Computed values

With r2SCAN, we obtain for PbSn$_2$O$_6$ (P4$_2$/mnm) a bulk modulus of 184 GPa.
Calculations on Fe$_{22}$GaB$_6$ (F$\bar{4}$3m) with r2SCAN yield a bulk modulus of 184 GPa.
Calculations on Sm$_3$Y$_2$Pt$_2$Bi (I$\bar{4}$2m) with r2SCAN yield a bulk modulus of 66 GPa.
Calculations on Rb$_3$BiS$_3$ (P2$_1$3) with r2SCAN yield a bulk modulus of 15 GPa.
With r2SCAN, we obtain for BePdCl$_6$ (P1) a bulk modulus of 7 GPa.
With r2SCAN+rVV10, we obtain for PbLa6HfO12 (R-3) a bulk modulus of 123 GPa.
Calculations on BiInTeO$_6$ (P312) with r2SCAN yield a bulk modulus of 138 GPa.
With r2SCAN, we obtain for PbLa2O4 (R-3m) a bulk modulus of 112 GPa.
Calculations on Re3Pt4 (P63/m) with r2SCAN yield a bulk modulus of 327 GPa.
With r2SCAN, we obtain for Fe$_8$AuB$_8$ (Pmmn) a bulk modulus of 233 GPa.
With r2SCAN, we obtain for CaMgPt6 (Fm-3m) a bulk modulus of 181 GPa.
With r2SCAN, we obtain for Y$_5$Zr$_3$N$_8$ (R$\bar{3}$m) a bulk modulus of 204 GPa.
Calculations on KSc$_3$Zr$_2$S$_6$ (P$\bar{3}$m1) with r2SCAN yield a bulk modulus of 89 GPa.
With r2SCAN, we obtain for calcite-type GaBO$_3$ a bulk modulus of 215 GPa.
Calculations on MnCdZn$_{14}$Ge$_{16}$As$_{24}$P$_8$ (P1) with r2SCAN yield a bulk modulus of 72 GPa.
With r2SCAN+U, we obtain for Ba$_5$VMo$_4$O$_{20}$ (P$\bar{1}$) a bulk modulus of 63 GPa.